Simulation summary

PBE run on Ni2GeSi (space group P21/m) finished: density of states within about 0.2 eV of the Fermi level = 0.287 states/eV per atom
PBEsol run on TaNbCN (space group R3m), (11-20) surface, 9.4 Å film finished: density of states within about 0.2 eV of the Fermi level = 0.452 states/eV per atom
vdW-DF-C09 run on NbS₂ (space group P4₂/mnm, tetragonal) finished: density of states within about 0.2 eV of the Fermi level = 0.497 states/eV per atom
optB88-vdW run on ZnSiSb2 (space group R3m), (11-20) surface, 10.7 Å film (remark: doubtful) finished: density of states within about 0.2 eV of the Fermi level = 0.264 states/eV per atom
vdW-DF-cx run on NiCu₂ (space group Immm, orthorhombic) finished: density of states within about 0.2 eV of the Fermi level = 0.590 states/eV per atom, mean Fermi velocity = 4.493 10⁵ m/s
PBEsol run on MgCd (space group Pmma), (110) surface, 8.2 Å film finished: density of states within about 0.2 eV of the Fermi level = 0.380 states/eV per atom
PBEsol run on Ti (space group Fm-3m), (001) surface, 16.2 Å film finished: density of states within about 0.2 eV of the Fermi level = 1.928 states/eV per atom
AM05 run on NbTiN2 (space group P-3m1), (10-10) surface, 7.6 Å film finished: density of states within about 0.2 eV of the Fermi level = 0.558 states/eV per atom